Formula; System; Functional; Result
hydrogen interstitial in the subsurface region of ScSi(010) (Sc-terminated); axes c < a < b, 1.7 H atoms/nm², most stable site up to 2.15 Å deep; rev-vdW-DF2; "H vib. freq. (fixed host, min. of 3 modes) 572 1/cm; median of the three hydrogen vibration frequencies in the rigid-lattice approximation 1218 1/cm; H vibrational frequency (highest of three modes, frozen lattice) 1261 1/cm"
H absorbed interstitially just under the (111) surface of Rh; 1.8 H atoms/nm², most stable site 2.15 to 4.3 Å deep; rev-vdW-DF2; "H vib. freq. (fixed host, min. of 3 modes) 609 1/cm; median of the three hydrogen vibration frequencies in the rigid-lattice approximation 614 1/cm; H vibrational frequency (highest of three modes, frozen lattice) 616 1/cm"
transition state for H diffusion into Cu(111); the most weakly bound atom of an adsorbed layer of 15.8 H atoms/nm² (8 per cell), with the others left on the surface, between its most stable site on the surface and that up to 2.15 Å deep; rev-vdW-DF2; "vibrational wavenumber of H in the frozen host (lower of two modes normal to the path) 1563 1/cm; frequency ν of the stiffer of the two H vibrations perpendicular to the diffusion path, host held fixed 1593 1/cm"
H at a subsurface interstitial site of the Al/Rh-terminated RhAl(110) surface; the most weakly bound atom of an adsorbed layer of 10.6 H atoms/nm² (8 per cell), with the others left on the surface, most stable site 2.15 to 4.3 Å deep; rev-vdW-DF2; "H vib. freq. (fixed host, min. of 3 modes) 580 1/cm; median of the three hydrogen vibration frequencies in the rigid-lattice approximation 615 1/cm; H vibrational frequency (highest of three modes, frozen lattice) 1954 1/cm"